Formula; Symmetry; Case; Method; Remark; Integrated p spin density inside the atomic PAW sphere [electrons]
α-quartz SiO2; P3221; P on O's site, charge +1, spin 1, about C1 symmetry, nucleus: O with 2 Si at 1.60 to 1.63 Å, 3.02 Å from the atom with the most spin; HSE06; the ground state is unsure; 0.028